Calculations on a neutral Sm vacancy in KNaSmNbO5 in P4/nmm (36-atom cell, from the pure elements) with DFT-PBEsol yield a defect formation enthalpy ΔHf of 10.54 eV. With PET-OMat-S (machine-learned potential), we obtain for a neutral missing Br atom in Cs2Rb2OBr2 in I4/mmm (35-atom host supercell, chemical potentials taken from the elemental phases) a defect formation enthalpy ΔHf of 3.98 eV. With DFT-PBEsol, we obtain for a neutral missing Rh atom in YRhZn4 in F-43m (24-atom host supercell, chemical potentials taken from the elemental phases) a defect formation enthalpy ΔHf of 3.18 eV. With DFT (r2SCAN), we obtain for a neutral Cu-on-Al antisite defect in Pt3AgCu2Al2 in Pmmm (32-atom host supercell, chemical potentials taken from the elemental phases) a defect formation enthalpy ΔHf of 1.33 eV. Calculations on a neutral missing Au atom in Li7AuN2 in Cmmm (40-atom host supercell, chemical potentials taken from the elemental phases) with SevenNet-0 (machine-learned potential) yield a defect formation enthalpy ΔHf of 0.91 eV. With DFT (r2SCAN), we obtain for the neutral Zn self-interstitial in ZnCr2Te4 in Fd-3m (28-atom host supercell, chemical potentials taken from the elemental phases) a defect formation enthalpy ΔHf of 1.19 eV. With DFT (r2SCAN), we obtain for a neutral missing Pt atom (site 1 of 7) in Pt11In5 in P2/m (Pt-rich limit, 32-atom supercell) a defect formation enthalpy ΔHf of 1.27 eV. With PET-MAD-S 1.6 (machine-learned potential), we obtain for a neutral Y vacancy (8-fold site) in Y4Rh3Au in P4/mmm (32-atom cell, from the pure elements) a defect formation enthalpy ΔHf of 3.62 eV. Calculations on neutral F in an interstitial position in In2NAs in P1 (24-atom host supercell, chemical potentials taken from the elemental phases) with hybrid DFT (HSE06) (remark: doubtful: it includes the strain energy of another functional's geometry) yield a defect formation enthalpy ΔHf of -2.24 eV. With DFT-PBEsol, we obtain for a neutral missing In atom (site 1 of 4) in In4Ga2P5As in Pm (24-atom host supercell, chemical potentials taken from the elemental phases) a defect formation enthalpy ΔHf of 3.50 eV. Calculations on a neutral missing Zr atom (site 3 of 4) in Hf3Zr4TiN8 in Cm (48-atom host supercell, chemical potentials taken from the elemental phases) with hybrid DFT (HSE06) (remark: doubtful: it includes the strain energy of another functional's geometry) yield a defect formation enthalpy ΔHf of 2.69 eV. Calculations on a neutral Ti vacancy (site 3 of 5) in Ti5Pt4NiGe5 in Cm (45-atom cell, from the pure elements) with PET-OMat-S (machine-learned potential) yield a defect formation enthalpy ΔHf of 3.76 eV.